First-principles data

Formula & Case & Functional & Remark & Net Bader charge on the adsorbate [e] & Work function change on adsorption [eV] & Highest harmonic wavenumber of the adsorbate [cm-1] \\
\hline
SiH2Cl2 on Si-terminated CoSi2(111) with a preadsorbed CH2CHCH2 density of 6.3 × 10¹⁴ cm⁻² & supercell area of 1.12 nm² & rev-vdW-DF2 & the surface itself rearranges; the search may have missed a lower arrangement of the layer & -0.01 & 0.17 & 2252 \\